With HSE12s+SOC, we obtain for SrNi₃ZnAl (P2/m, No. 10) a theoretical band gap E_g of 0.00 eV.